Computed values

Co$_{2}$NbSi$_{2}$ (#139) (under biaxial strain of +2.4% in the (100) plane) was studied in GGA-PBEsol, where its volume equals 13 Å³/atom. HfPdCuSn (#216) was studied in HSE06, where its density of states within about 0.2 eV of the Fermi level equals 0.285 states/eV per atom, its mean Fermi velocity equals 8.258 10⁵ m/s, its shear modulus (Hill average) equals 37.02 GPa, its Young's modulus (Hill average) equals 102.3 GPa, its elastic constant C11 equals 164.2 GPa and its elastic constant C12 equals 135.3 GPa. Within HSE06, ZrMn$_{2}$O$_{6}$ (#162) (at 10 gigapascals) (remark: not the ground state) is found to have a volume of 10 Å³/atom. Within r²SCAN, Cs$_{2}$MgCdAsP (#24) is found to have a volume of 31 Å³/atom. Within r²SCAN, Zr$_{2}$Ta$_{2}$SiGe (#74) (under biaxial strain of -1% in the (001) plane) is found to have a volume of 18 Å³/atom. Within GGA-PBEsol, Mo$_{3}$Ge$_{2}$Si$_{4}$ (#21) is found to have an energy of formation of -0.4 eV/atom. Na$_{2}$YBiTe$_{4}$ (#10) (under biaxial strain of +1% in the (100) plane) was studied in GGA-PBEsol, where its volume equals 32 Å³/atom. Within GGA-PBEsol, CdAlB$_{4}$ (#191) is found to have a volume of 10 Å³/atom.